In3Te (space group #62), (1 1 0) face, t_film = 8.8 Å
functional: DFT-PBEsol
mean distance to the nearest neighbour: 3.002 Å
distance between the film's outermost nuclei: 6.551 Å
shortest distance between two atoms: 2.948 Å

TaW6 (space group #139), (1 0 0) face, t_film = 7.9 Å
functional: DFT-r2SCAN
mean distance to the nearest neighbour: 2.653 Å
distance between the film's outermost nuclei: 6.212 Å
shortest distance between two atoms: 2.577 Å

PtNi3Si4 (space group #11), (0 1 0) face, t_film = 6.8 Å
functional: DFT-r2SCAN
mean distance to the nearest neighbour: 2.287 Å
distance between the film's outermost nuclei: 5.427 Å
shortest distance between two atoms: 2.239 Å

BeZnTe2 (space group #156), (11-20) face, t_film = 6.2 Å
functional: DFT-HSE06
mean distance to the nearest neighbour: 2.444 Å
distance between the film's outermost nuclei: 4.628 Å
shortest distance between two atoms: 2.362 Å

Sc2Se, (100) film, t ≈ 7 Å, outermost Sc atoms replaced with In
functional: DFT-PBEsol
mean distance to the nearest neighbour: 2.677 Å
height between the outermost atoms: 6.696 Å
distance from a replaced site to the nearest atom of the rest of the film: 2.967 Å

Mg2Ru2P (space group #127), (1 0 0) face, t_film = 12.0 Å
functional: DFT-r2SCAN
mean distance to the nearest neighbour: 2.419 Å
distance between the film's outermost nuclei: 11.07 Å
shortest distance between two atoms: 2.186 Å

Y3Cu2In3 (space group #189), (10-10) face, t_film = 6.5 Å
functional: DFT-r2SCAN
mean distance to the nearest neighbour: 2.802 Å
distance between the film's outermost nuclei: 4.960 Å
shortest distance between two atoms: 2.694 Å

In3PAs2 (space group #44), (1 0 0) face, t_film = 8.5 Å
functional: DFT-r2SCAN
mean distance to the nearest neighbour: 2.566 Å
distance between the film's outermost nuclei: 7.018 Å
shortest distance between two atoms: 2.522 Å

Ti6C3O2 (space group #12), (1 1 0) face, t_film = 13.0 Å
functional: DFT-r2SCAN
mean distance to the nearest neighbour: 2.042 Å
distance between the film's outermost nuclei: 12.02 Å
shortest distance between two atoms: 1.942 Å

Ta11W (space group Cmmm), (010) surface, 20.8 Å film
functional: DFT-r2SCAN
mean distance to the nearest neighbour: 2.797 Å
distance between the film's outermost nuclei: 18.52 Å
shortest distance between two atoms: 2.727 Å

Cd2HgTe3, (010) film, about 14 Å thick ({110} on the underlying cubic axes), with Se for the outermost Te
functional: DFT-PBEsol
mean distance to the nearest neighbour: 2.710 Å
height between the outermost atoms: 11.47 Å
distance from a replaced site to the nearest atom of the rest of the film: 2.628 Å

Ti2GeO6 (space group C2/c), (001) surface, 10.1 Å film
functional: DFT-PBEsol
mean distance to the nearest neighbour: 1.731 Å
distance between the film's outermost nuclei: 10.40 Å
shortest distance between two atoms: 1.610 Å